[DFT (r2SCAN)] VTiSn2C4 in P3m1: wavenumber of the lowest-lying optical phonon at the Brillouin zone centre (negative if imaginary) = 61.33 cm-1
[DFT (LDA)] ZrTiTe4 in P2/m, +1.2% biaxial strain in the (100) plane: wavenumber of the lowest-lying optical phonon at the Brillouin zone centre (negative if imaginary) = 81.73 cm-1
[PET-OMAD-S (machine-learned potential)] trigonal ZnCd₂Se₃ in P3m1, ε = -3% along [0001], all other strain components zero: wavenumber of the lowest-lying optical phonon at the Brillouin zone centre (negative if imaginary) = 20.56 cm-1
[DFT (r2SCAN)] tetragonal MnCo₂Pd in P4mm, at 3 gigapascals: wavenumber of the lowest-lying optical phonon at the Brillouin zone centre (negative if imaginary) = 122.1 cm-1